Simulation summary

Fr2MoCuI6 in Fm-3m, #225 | PBE0 (remark: not the ground state) | maximum spin magnetic moment on a single atom 2.611 μ_B
VS2 in R3m, -3.6% uniaxial strain along [1-100], other dimensions held | HSE06+D3(BJ) | maximum spin magnetic moment on a single atom 0.985 μ_B | energy difference ΔE with respect to the unstrained lattice 14.45 meV per atom | uniaxial stress σ (positive in tension) -8.173 GPa
BaFeSeO6 in P312, on the lattice of BaFeTeO6 | HSE (remark: doubtful) | maximum spin magnetic moment on a single atom 2.148 μ_B
CsNdS2 in P63/mmc, +1.5% biaxial strain in the (0001) plane | PBEsol+SOC | maximum spin magnetic moment on a single atom 2.872 μ_B | maximum magnitude of the site-projected orbital moment 1.987 μ_B
1T-VTe2 in P-3m1, #164, +4.5% [1-100]/[11-20] shear strain | HSE12s | maximum spin magnetic moment on a single atom 1.978 μ_B
Na3UO4 in I4/mmm, #139 | LDA+U | maximum spin magnetic moment on a single atom 1.077 μ_B
CdMn2SnO6 in R3, #146 | LDA | maximum spin magnetic moment on a single atom 4.607 μ_B
Mn2SnSe4 in Cmmm, on the lattice of Mn2SnS4 | HSE | maximum spin magnetic moment on a single atom 4.439 μ_B
CoRuF6 in R-3, #148, under an applied pressure of 3 GPa | r2SCAN+rVV10 | maximum spin magnetic moment on a single atom 2.790 μ_B
LiRuF6 in P312, #149, +2.4% (0001) biaxial strain, out-of-plane dimension fixed | r2SCAN-L | maximum spin magnetic moment on a single atom 2.083 μ_B | energy difference ΔE with respect to the unstrained lattice 1.399 meV per atom | mean in-plane normal stress in the tension-positive convention 1.858 GPa
Gd3CuO6 in P-1, #2 | GGA-PBEsol | maximum spin magnetic moment on a single atom 6.770 μ_B | directional harmonic mean hole mass ⟨1/mh*⟩⁻¹ 1.418 m_0 | Voigt–Reuss–Hill shear modulus 56.77 GPa | Young's modulus E in the Hill approximation 149.4 GPa | Hill-averaged Poisson ratio 0.316 | longitudinal wave velocity of the polycrystalline aggregate 5.129 km s⁻¹
Cs2MoF5 in P4/mmm, +1.5% biaxial strain in the (001) plane | r²SCAN (remark: not the ground state) | maximum spin magnetic moment on a single atom 1.951 μ_B | energy difference ΔE with respect to the unstrained lattice 1.160 meV per atom | mean in-plane normal stress in the tension-positive convention 0.526 GPa
CuNiGe3O8 in Cm, #8 | LDA+U+SOC | maximum spin magnetic moment on a single atom 1.776 μ_B | maximum magnitude of the site-projected orbital moment 0.334 μ_B
Ba2CuNiO4 in C2/m, #12 | SCAN0 | maximum spin magnetic moment on a single atom 0.685 μ_B
CdMnSe2 in Pmm2 | optB88-vdW+U (remark: not the ground state) | maximum spin magnetic moment on a single atom 4.609 μ_B
InGeCrF6 in P3, +1.5% uniaxial strain along [11-20], other dimensions held | TPSSh | maximum spin magnetic moment on a single atom 2.848 μ_B
HfVI6 in C2/m, -0.75% biaxial strain in the (0001) plane | LDA | maximum spin magnetic moment on a single atom 2.684 μ_B
NaMoTl2F6 in Fm-3m, #225, +2% (111) biaxial strain | PBEsol+SOC | maximum spin magnetic moment on a single atom 2.493 μ_B | maximum magnitude of the site-projected orbital moment 0.075 μ_B
La2CoNiO6 in R-3, #148 | mBEEF | maximum spin magnetic moment on a single atom 1.493 μ_B
TiVPd8 in P4/m, #83 | r²SCAN (remark: doubtful: two programs disagree under PBEsol) | maximum spin magnetic moment on a single atom 2.014 μ_B
Ba2MoCuN in P4/mmm | LDA (remark: doubtful: the result may have an error that comes from the set-up or the analysis) | maximum spin magnetic moment on a single atom 0.537 μ_B
BaNdN in P4/nmm, #129 | MS-B86bl | maximum spin magnetic moment on a single atom 2.804 μ_B
ZrVO4 in Pc, #7 | optB88-vdW+U | maximum spin magnetic moment on a single atom 1.010 μ_B
MoTlOCl4 in C2, #5 | r²SCAN | maximum spin magnetic moment on a single atom 0.468 μ_B
Mg3Mn3Se4Te2 in P3m1, #156, with the lattice vectors of Mg3Zn3Se4Te2 | r2SCAN+rVV10 | maximum spin magnetic moment on a single atom 4.479 μ_B
Sr2CaRuO6 in I4/m, #87 | HSE | maximum spin magnetic moment on a single atom 1.190 μ_B
KVCl3 in P6_3/mmc, #194 | HSE (remark: not the ground state) | maximum spin magnetic moment on a single atom 2.634 μ_B
Mn2CoAl in F-43m, #216, -1% uniaxial deformation along [001] | r²SCAN | maximum spin magnetic moment on a single atom 3.663 μ_B | energy difference ΔE with respect to the unstrained lattice 0.184 meV per atom | uniaxial stress σ (positive in tension) -0.454 GPa
Na2MnSnS4 in I-4, #82, +3% (001) biaxial strain | LDA | maximum spin magnetic moment on a single atom 4.067 μ_B
Mg3Sc4Rh in P4/mmm, #123 | GGA-PBEsol (remark: doubtful) | maximum spin magnetic moment on a single atom 0.049 μ_B
WVTe4 in R3m, on the lattice of WMoTe4 | r²SCAN | maximum spin magnetic moment on a single atom 1.232 μ_B
Ruddlesden-Popper Sr3Fe2O6 in I4/mmm, +4.5% shear strain between [001] and [110] | HSE (remark: not the ground state) | maximum spin magnetic moment on a single atom 3.982 μ_B | energy difference ΔE with respect to the unstrained lattice 4.886 meV per atom | shear stress τ 2.502 GPa